With rev-vdW-DF2, we obtain for the reaction Ta(C2H5)I4* → TaI4* + C2H5* on Al-terminated Al3Ta(110) a dTS(Ta-C), breaking bond of 3.31 Å, a ν_imag of the transition state (magnitude, slab frozen) of 39 cm^-1, a transition-state net Bader charge of the adsorbate of -2.05 e and a ZPVE correction to the forward barrier height of 0.01 eV.